Computed values

formula & space group & system & functional & remark & result \\
\hline
Ca3PdGa3Ge2 & P-62m & - & MACE-MPA-0 (machine-learned potential) & without LO-TO splitting & top optical phonon 195 cm-1 \\
IrCoLa & Imma & Pt atom occupying a Co lattice site, doped with 25% platinum & r2SCAN & - & density of states within about 0.4 eV of the Fermi level 0.881 states/eV per atom \\